Q: What does PBEsol on r2SCAN+rVV10 geometries give for a free-standing (112) film of 8 cation layers cut from tetragonal (P42/nmc) HfO2 (indexed on a 3.6 × 3.6 × 5.2 Å cell, with 1 NH3 taken up on each face per 36 Å² cell) (remark: not checked against measurements; it may have no barrier to the lower form; sensitive to the arrangement of H; only metastable)?
A: The size of the vacuum-level shift from one face to the other is 0.09 eV.

Q: What does PBEsol give for the band of the O-H stretch of hydrogen-bonded OH bonded to Si (the lower in wavenumber of 2 such; one mode per cell) at the reacting site after the step O-H* + Hf(OiPr)4 → O-Hf(OiPr)3* + iPrOH on hydroxylated α-cristobalite SiO2(101) (single silanols, 4.9 OH/nm²) (simulation cell of 1.6 nm²) (remark: another conformer than in r2SCAN+rVV10; the product may have lower forms)?
A: The bond length averaged over the stretching bonds is 1.013 angstrom.